Calculated properties

1. AuK5I4 (001) surface (I4/mmm), 17.3 Å film: HSEsol calculated smallest direct gap 3.576 eV
2. Au3Y (Pmmn), Zn-on-Au substitution (site 1 of 2), 1 in 24: r²SCAN lattice constant a 4.997 Å, lattice constant b 6.234 Å, lattice constant c 5.085 Å, mean distance from the doped site to its 12 nearest neighbours 3.022 Å, change in volume per atom -0.190 %
3. ordered Sn0.25Ge0.75 (11-20) surface (R3m), 8.3 Å film, hydrogen-capped: optB86b-vdW electron affinity 3.83 eV
4. Bi2In2Sb2Te9 (Cm), sheet, 1 layer: MS1 calculated band gap 0.32 eV
5. In3Pd2PtY3 (10-10) surface (P-62m), 6.6 Å film: HSE12s calculated band gap 0.00 eV
6. GaMnGe (001) surface (I4/mmm), 23.0 Å film: HSE06 (remark: doubtful) work function 4.91 eV
7. Ru5Ni3 (P3m1), (11-20) surface, 5.3 Å film: r²SCAN (remark: doubtful) surface energy 2.99 J/m2
8. MgAg4Al2 (R-3m), (0001) surface, 13.9 Å film: v2-sregTM density of states within about 0.2 eV of the Fermi level 0.277 states/eV per atom
9. hexagonal erbium trihydride, neutral H vacancy (9-fold site), 24-atom cell: HISS net spin moment of the cell 18.99 μB, largest spin moment on one atom 2.980 μB
10. H-phase AlTi2C, Mg-on-Ti substitution, 1 in 16: r²SCAN substitution energy 2.52 eV
11. RhZrAs (010) surface (Pnma), 7.8 Å film: MS-B86bl (remark: doubtful: it includes the strain energy of another functional's geometry) surface energy 2.01 J/m2
12. AuAgCs2Cl2Br4 (I4/mmm): r2SCAN+D3(BJ)+SOC (remark: doubtful: it includes the strain energy of another functional's geometry) energy of formation -1.27 eV/atom